First-principles data

Task: estimate the RPBE result for Σ3 [1$\bar{1}$0]((11$\bar{1}$)/($\bar{1}$$\bar{1}$5)) asymmetric tilt GB of fcc Au (remark: not checked against measurements; a lower structure may exist).
Answer: work of separation 0.94 J/m²

Task: estimate the PBEsol result for the Σ73 (981)[-111] symmetric tilt grain boundary in fcc Ir (remark: not checked against measurements; a lower structure may exist).
Answer: work of separation 5.11 J/m²

Task: estimate the r2SCAN result for Σ3 [1$\bar{1}$0]((771)/(113)) asymmetric tilt GB of fcc Rh (remark: not checked against measurements).
Answer: work of separation 4.51 J/m²

Q: What does r2SCAN give for the Σ43 (556)[1-10] symmetric tilt grain boundary in bcc W (remark: not checked against measurements)?
A: The work of separation is 5.10 J/m².